Computed values

Task: estimate the hybrid DFT (HSE06) result for the (010) surface of Fe5Si in Cmmm (11.8 Å film).
Answer: magnetization M 2.2 μB per atom

Task: estimate the N12-SX result for the magnesium cadmium hafnium nitride Mg2CdHf3N6 in P31m, No. 157.
Answer: calculated bandgap 3.5 eV

Q: What does DFT (r2SCAN) give for B substituting for Si in CuInSiSe4 in I-4 (1 in 5)?
A: The unit-cell edge length a is 5.831 angstrom, the length of lattice vector c is 10.23 angstrom, the average bond length at the dopant site (4 nearest neighbors) is 2.078 angstrom and the volume change per atom is -1.425 %.

Q: What does DFT-PBEsol give for the zirconium tantalum silicide ZrTa2Si2 in P4/mbm, No. 127?
A: The lowest optical phonon frequency at Γ (imaginary shown as negative) is 101.7 cm^-1.

Q: What does DFT (r2SCAN) give for Si2C in I41/amd, No. 141?
A: The ΔHf is 0.2 eV/atom.

Q: What does SevenNet-0 (machine-learned potential) give for SrMgO2 in P3121?
A: The G_VRH is 36.85 GPa, the E_VRH is 96.24 GPa, the single-crystal elastic constant C11 is 138.0 GPa, the single-crystal elastic constant C12 is 68.13 GPa, the single-crystal elastic constant C13 is 51.80 GPa and the single-crystal elastic constant C33 is 126.7 GPa.

Task: estimate the DFT-PBEsol result for a neutral Ag monovacancy (V_{Ag}) (5-fold site) in LaAg2Al2 intermetallic in P4/nmm, No. 129 (40 atoms per supercell).
Answer: density of states N(E) averaged over approximately EF ± 0.4 eV 0.611 states/eV per atom

Q: What does BEEF-vdW give for an In3AsSSe2(100) slab in Pmn21, No. 31 (8.2 Å thin film)?
A: The electron affinity χ is 4.7 eV.

Task: estimate the HISS result for a (010)-oriented surface of potassium gold cadmium sulfide KAuCdS2 in P2/c, No. 13 (16.0 Å thin film).
Answer: electron affinity χ 2.4 eV

Task: estimate the optB88-vdW result for ordered YTa0.5Nb0.5O4 in C2, No. 5.
Answer: average electron effective mass 3.07 m₀

Task: estimate the MACE-MPA-0 (machine-learned potential) result for a neutral As antisite on the Al site (As_{Al}) in ordered In0.75Al0.25As0.75Sb0.25 in Pm, No. 6 (relative to the pure elements, supercell of 32 atoms).
Answer: formation energy 1.5 eV

Q: What does SevenNet-l3i5 (machine-learned potential) give for N replacing C (N_{C}) (site 1 of 2) in niobium titanium carbide Nb2TiC3 in C2/m, No. 12 (1-in-18 replacement)?
A: The energy of substitution is -1.2 eV.

Q: What does r2SCAN+SOC give for a neutral Mo antisite on the Al site (Mo_{Al}) (site 2 of 4) in WMoCuAl9 intermetallic in P312, No. 149 (36 atoms per supercell)?
A: The density of states N(E) averaged over approximately EF ± 0.4 eV is 0.374 states/eV per atom.

Task: estimate the PET-OMat-S (machine-learned potential) result for the (010) surface of In5Cl3I2 in C2/m (9.5 Å film).
Answer: surface energy 0.1 J/m²

Task: estimate the DFT-PBEsol result for V4Fe5Al in P4/mmm.
Answer: magnetization M 0.2 μB per atom

Q: What does EAM (force field) give for Ni2PtAg5 in Cmmm?
A: The volume is 15 A^3/atom.

Task: estimate the hybrid DFT (HSE06) result for a neutral Te monovacancy (V_{Te}) (site 1 of 2) in Pb7Se4Te3 in Immm, No. 71 (28 atoms per supercell).
Answer: calculated maximum gap around the Fermi energy 0.218 eV and calculated highest occupied to lowest unoccupied eigenvalue gap 0.218 eV

Q: What does PET-OMAD-S (machine-learned potential) give for a (100)-oriented surface of LaPtAuAl2 intermetallic in P4/nmm, No. 129 (6.6 Å thin film)?
A: The surface energy is 1.2 J/m².

Q: What does AM05 give for the neutral Pd self-interstitial (Pd_{i}) in CaPd4Al6 intermetallic in P-6m2, No. 187 (relative to the pure elements, supercell of 33 atoms) (remark: doubtful: it includes the strain energy of another functional's geometry)?
A: The formation energy is 0.2 eV.

Task: estimate the PBEsol+SOC result for Ba3Zn2NiO6 in C2.
Answer: magnetization M 0.2 μB per atom

Q: What does PET-OMat-S (machine-learned potential) give for Rh15Ir2Pt19 intermetallic in Cm, No. 8 (closely spaced dopants)?
A: The pair association energy (negative favors association) is -0.096 eV.

Q: What does r2SCAN+D4 give for a (100)-oriented surface of AgZn4 intermetallic in C2/m, No. 12 (11.8 Å thin film)?
A: The surface energy is 0.9 J/m².

Task: estimate the DFT (r2SCAN) result for a RbIF(101) slab in I4/mmm, No. 139 (8.1 Å thin film).
Answer: electron affinity χ 2.6 eV

Task: estimate the hybrid DFT (HSE06) result for a (110)-cut slab of Sr2PdAg intermetallic (around 13 Å in thickness).
Answer: calculated bandgap 0.0 eV